## KErTe₂ (R3̄m)
r2SCAN meta-GGA results
remark: 4f levels left out
theoretical band gap Eg: 1.68 eV

## CrTcF6 (P4/m)
r2SCAN+U results
theoretical band gap Eg: 0.49 eV

## Tl2BiInO4 (P2/c)
HSE06 hybrid DFT results
theoretical band gap Eg: 0.97 eV

## Ti₂TcPt (Fm3̄m)
r2SCAN meta-GGA results
theoretical band gap Eg: 0.00 eV

## Cs₂SrPbSn₃ (Pmn2₁)
HSE06 hybrid DFT results
theoretical band gap Eg: 0.95 eV

## TlYBr4 (P2/c)
HSE06 hybrid DFT results
theoretical band gap Eg: 4.46 eV

## Ba2Sr(O2)3 (Immm)
HSE06 hybrid DFT results
theoretical band gap Eg: 3.90 eV

## V₂Co₃RhGa₂ (P4₂/mcm)
DFT (PBE) results
theoretical band gap Eg: 0.00 eV

## Si₃H(NH₂)NCl₇ (P1)
HSE06 hybrid DFT results
theoretical band gap Eg: 6.49 eV

## Li₄₇N₁₁Te₇ (Cm)
HSE06 hybrid DFT results
theoretical band gap Eg: 3.16 eV

## K₅AlSe₄ (P4̄2m)
HSE06 hybrid DFT results
theoretical band gap Eg: 2.49 eV

## Si₃O₄BrCl₃ (C2)
DD-r2SCANH with spin-orbit coupling results
theoretical band gap Eg: 9.35 eV